Computed values

orthorhombic Cu3Ge, +3% isotropic strain within the (010) plane by r²SCAN => near-Fermi-level density of states (DOS, window half-width ≈ 0.2 eV) 0.270 states/eV per atom, avg. in-plane stress (+ = tension) 5.524 GPa
KHg2InSe4 in I222 by HSE06 => mean atomic volume 32.5 Å³ per atom
LuTaO4 in I-4m2 by LDA => E_form -3.54 eV/atom
RbAg2AuS2 in C2/m, +1.6% isotropic strain within the (010) plane by r2SCAN+rVV10 => energy difference ΔE with respect to the unstrained lattice 1.147 meV/atom, avg. in-plane stress (+ = tension) 0.426 GPa
FeAl in Pm-3m by PBEsol => magnetic moment 0.35 μ_B/atom
Nb2SnS2Se4 in P3m1 by rVV10 => near-Fermi-level density of states (DOS, window half-width ≈ 0.2 eV) 0.538 states/eV per atom, Hill-averaged shear modulus GH 24.60 GPa, aggregate Young's modulus Y (VRH) 61.65 GPa, elastic constant C11 120.9 GPa, elastic constant C12 30.71 GPa, elastic constant C13 16.56 GPa
Sr4BrCl7 in P-43m by PBEsol => orientation-averaged phonon thermal conductivity at 300 K 1.635 W m-1 K-1, mean κ_lat of the monoisotopic crystal at T = 300 K 1.641 W m-1 K-1
spinel CdGa2O4 in Fd-3m by GFN1-xTB (tight binding) => mean atomic volume 12.3 Å³ per atom
Hf2ZrGa3 in Cmmm, +0.75% isotropic strain within the (001) plane by HSE06 => calculated VBM–CBM gap 0.00 eV
PbSnSTe in P2/m by LDA => mean atomic volume 27.3 Å³ per atom
Ti2CO in R3m by HSE12 => near-Fermi-level density of states (DOS, window half-width ≈ 0.2 eV) 0.073 states/eV per atom
LaCoIn5 in P4/mmm by PBEsol => mean atomic volume 22.7 Å³ per atom
Ti2In2N in R-3m by TM => mean atomic volume 16.2 Å³ per atom
MgGa2GeN4 in Pm, on the lattice of MgAl2GeN4 by rSCAN => calculated VBM–CBM gap 2.35 eV
Cd4ZnS2Te3 in R3m by PET-MAD-S 1.6 (machine-learned potential) (remark: without LO-TO splitting) => top zone-centre optical mode 287 cm⁻¹
Y2SbO2 in I4/mmm by SevenNet-l3i5 (machine-learned potential) => lowest zone-center optical phonon frequency (negative if imaginary) 62.85 cm⁻¹